| formula | case | theory | remark | result |
|---|---|---|---|---|
| substitutional N on the O site plus added F near the a-SiO2/a-InGaZnO4 heterointerface (interface model 2) | 1.5 Å into the a-InGaZnO4 from interface 1 | r2SCAN | one site in one model; includes a wider rearrangement of the stack; not checked against measurements | energy required to remove the F atom to a free neutral atom at fixed defect charge +2 4.25 eV; energy required to remove the F atom to a free neutral atom at fixed defect charge +1 3.36 eV; energy required to remove the F atom to a free neutral atom at fixed defect charge 0 3.72 eV; binding energy of F relative to a free F atom (positive if bound), Fermi level at midgap of amorphous InGaZnO4 3.66 eV; energy gain on capture of a free F atom (positive if bound), Fermi level at the a-InGaZnO4 conduction band minimum 3.72 eV |
| an O vacancy with added F near the interface of amorphous HfO2 on amorphous In2O3 | 1.3 Å into the amorphous In2O3 from interface 1 | r2SCAN | one site in one model; a nearby site is lower; a lower state of another sort isn't counted; a lower structure may be missing; not checked against measurements | energy released on binding a free F atom, with the Fermi level at the valence-band maximum of amorphous In2O3 3.42 eV; binding energy of F relative to a free F atom (positive if bound), Fermi level at midgap of amorphous In2O3 3.98 eV; energy gain on capture of a free F atom (positive if bound), Fermi level at the a-In2O3 conduction band minimum 4.54 eV |